NiMgLi₂ in F4̄3m
functional: DFT-r2SCAN
formation energy: 0.1 eV per atom

ScNb11N20 in Pm, (40-1) surface
functional: DFT-r2SCAN
surface energy: 0.7 J/m²